Computed values

compound & symmetry & system & method & remark & result \\
\hline
alpha-quartz SiO2 & - & B-vacancy pair (B_Si–V_O), charge 0, spin 1/2, about C1 symmetry, nucleus: O with 1 B at 1.36 Å and 1 Si at 1.61 Å, 3.95 Å from the atom with the most spin & PBEsol on HSE06 geometries & - & isotropic ¹⁷O hyperfine coupling a -4.25 MHz; axial ¹⁷O hyperfine coupling b (A∥ = a + 2b) -1.02 MHz; quadrupole coupling eQVzz/h of ¹⁷O -6.03 MHz; net spin on the atom (in its Voronoi cell) 0.015 electrons \\
monoclinic HfO2 & - & Hf vacancy, charge +1, spin 1/2, about C1 symmetry, nucleus: O with 3 Hf at 2.04 to 2.10 Å, 2.82 Å from the atom with the most spin & HSE06 & a lower, rearranged state exists; the state is in doubt & isotropic ¹⁷O hyperfine coupling a -4.30 MHz; axial ¹⁷O hyperfine coupling b (A∥ = a + 2b) -2.39 MHz; net spin on the atom (in its Voronoi cell) 0.011 electrons; net s spin on the atom (in its PAW sphere) 0.001 electrons; net p spin on the atom (in its PAW sphere) 0.010 electrons \\
θ-Al2O3 & C2/m & Al vacancy, charge +2, spin 3/2, on the Al site with 4 O at a mean 1.77 Å, about C1 symmetry, nucleus: O with 1 O at 1.32 Å and 2 Al at 1.92 to 2.10 Å, 5.35 Å from the atom with the most spin & DD-PBE0 on HSE06 geometries & a lower, rearranged state exists; the state is in doubt; the ground state is unsure & isotropic ¹⁷O hyperfine coupling a -12.4 MHz; axial ¹⁷O hyperfine coupling b (A∥ = a + 2b) -18.7 MHz; quadrupole coupling eQVzz/h of ¹⁷O -14.8 MHz; net spin on the atom (in its Voronoi cell) 0.297 electrons \\